First-principles data

Crystal & Functional & Energy relative to the initial configuration [eV] \\
\hline
Si supercell containing 3 additional H (structure 379716) & PBEsol & -0.49 \\